First-principles data

| crystal | symmetry | theory | result |
|---|---|---|---|
| C10H18CuN4O14P4 | P-1 | r²SCAN+rVV10 | V_zz at the Cu nucleus -8.23 ×10²¹ V/m²; EFG asymmetry parameter η at the Cu site 0.05; Cu NQCC (absolute value) 43.8 MHz; Cu NQR frequency ν_NQR (highest line) 21.9 MHz |
| Ti2Ta4Ge3C3 | C2/c | DFT (r2SCAN) | V_zz at the Ti nucleus -0.32 ×10²¹ V/m²; EFG asymmetry parameter η at the Ti site 0.58; Ti NQCC (absolute value) 1.91 MHz; Ti NQR frequency ν_NQR (highest line) 0.394 MHz |
| Sc8Cu2Ga | C2/m | DFT (r2SCAN) | ρλ along the worst axis 57.2 ×10⁻¹⁶ Ω m² |
| Ba2Rh2Sn2N | C2/m | DFT (r2SCAN) | reflectance at a wavelength of 450 nm 39 %; reflectance at a wavelength of 550 nm 42 %; reflectance at a wavelength of 633 nm 46 %; reflectance at a wavelength of 650 nm 46 % |